WC gives MgKSbBr4Cl2 [C2] (remark: doubtful) a hole mass (harmonic mean over directions) of 3.150 m_e.
LDA gives Mg2SeI2 [P-3m1] a hole mass (harmonic mean over directions) of 0.495 m_e.